Calculated properties

compound & space group & case & theory & remark & result \\
\hline
CoPd4Zn & P4/mmm, tetragonal & external pressure of 3 GPa & r²SCAN & doubtful: the cell isn't fully relaxed & mean density of states in a window of roughly ±0.2 eV centred on E_F 0.649 states/eV per atom; near-E_F spin polarization -55.97 %; largest atomic spin magnetic moment 2.309 μ_B; orbital magnetic moment of the most magnetic element 0.092 μ_B \\
AgLa2Pb & Fm-3m, cubic & - & GGA-PBEsol & - & ΔH_f -0.44 eV per atom \\
C18H4Cl4As4S4 & P-1 & +1.5% uniaxial strain along [001] & PET-OMat-S+D3(BJ) (machine-learned potential) & - & E_strain 0.367 meV per atom; uniaxial stress σ (positive in tension) 0.526 GPa \\
Sb3ScSe4Te2 & - & nanosheet, +2% in-plane uniaxial strain perpendicular to the shortest lattice vector & LDA & - & CBM effective mass 0.18 mₑ \\